## orthorhombic AgW₃ in Cmmm, #65, P = 1.5 GPa
DFT-PBEsol results
mean atomic volume: 16 A^3/atom

## orthorhombic RuZrHf₂N₄ in Pmmm, #47, biaxially strained by +0.8% in the (001) plane
DFT-PBE results
mean atomic volume: 12 A^3/atom

## monoclinic Sn₄SSeTe₂ in Pm, #6
rev-vdW-DF2 results
mean atomic volume: 29 A^3/atom

## trigonal B₂AlP₂As in P3m1, #156, +1.2% [0001] uniaxial strain
DFT-PBE results
mean atomic volume: 16 A^3/atom